Computed values

compound, case, theory, remark, reaction energy (from the separated reactants to the adsorbed products) [eV]
"Ru (0001), bare", "reaction Hf(MeCp)2Me(OMe) → Hf(MeCp)2(OMe)* + Me* (Hf(MeCp)2Me(OMe) = methoxo(methyl)bis(methylcyclopentadienyl)hafnium) at a full inhibitor layer of ethanol (bound by EtOH → C2H5O* + ½ H2; 5.7 per nm²), cell footprint 1.57 nm²", r²SCAN+rVV10, "not checked against measurements; a product has no bond to the surface, and might desorb; the inhibitors move aside, over an unknown barrier", 0.44